DFT results

DFT-r2SCAN predicts that an O atom (bonded to 2 Ga and 1 Zn; 2.90 Å from the defect) at interstitial H (charge -1; as H on metal; nearest metals Zn at 1.6 Å, In at 2.0 Å, Ga at 2.9 Å, Ga at 3.1 Å and In at 3.3 Å) in amorphous InGaZnO4 of low density (5.24 g/cm³) (remark: not checked against measurements; a learned potential made the glass; usually not the lowest form at this charge; without the cell's charged background, about 0.2 eV higher per unit of positive charge; with the core hole its sign may differ) has an initial-state O 1s binding-energy shift (relative to its element's mean in the defect-free film) of -0.35 eV and an initial-state O 1s binding-energy shift (relative to the same atom without the defect) of -0.16 eV.